First-principles data

r²SCAN+rVV10 predicts that the (110) surface of SnGeO4 in Cmmm (remark: from the mean of two faces 0.4 eV apart; about 0.7 eV less on a face of like energy) has a semi-local DFT electron affinity (EA) of 6.41 eV and an ionization energy (IE) calculated with a semilocal XC functional of 8.26 eV.